With HSEsol, we obtain for LiPoO2Br(0 1 0) surface (P2_1/m) (8.2 Å film) an electron affinity of 3.37 eV.
Calculations on In4P3Sb(11-20) surface (R3m) (4.3 Å film) with DFT-r2SCAN yield an electron affinity of 3.50 eV.
Calculations on CaCoF4(0 0 1) surface (I4_1/a) (10.9 Å film) with DFT (LDA) yield an electron affinity of 4.99 eV.
With DFT-HSE06, we obtain for Cu2InAlS2Se2(1 0 0) surface (C2) (5.5 Å film) an electron affinity of 3.33 eV.
Calculations on the (100) surface of In3Al2AsSb4 (I-4m2) (4.5 Å film) with DFT-r2SCAN yield an electron affinity of 3.98 eV.
Calculations on a (010) film of TlF (about 9 Å thick, with Cs for the outermost Tl) with DFT (LDA) yield an electron affinity of 1.26 eV.
Calculations on monoclinic ZrO2(1 1 0) surface (P2_1/c) (3.6 Å film) with optPBE-vdW yield an electron affinity of 2.85 eV. Measurements on ZrO2 (phase not stated) find an electron affinity of 2.5 eV.
With DFT-r2SCAN, we obtain for a neutral missing Se atom (site 3 of 3) in a sheet of Hf2Pt2S3Se5 (36-atom cell) (remark: doubtful) an electron affinity of 5.50 eV.
Calculations on In3As2Sb(1 1 0) surface (Cmc2_1) (13.0 Å film) with DFT (LDA) yield an electron affinity of 4.46 eV.
With DFT-r2SCAN, we obtain for LaZnPS(11-20) surface (R-3m) (8.6 Å film) an electron affinity of 2.61 eV.
Calculations on a freestanding sheet of WSTe (R3m) (2 layers) with r2SCAN+rVV10+SOC (remark: doubtful) yield an electron affinity of 3.18 eV.
With SG4, we obtain for Cs2CaClI3(0 1 0) surface (Immm) (9.1 Å film) an electron affinity of 1.62 eV.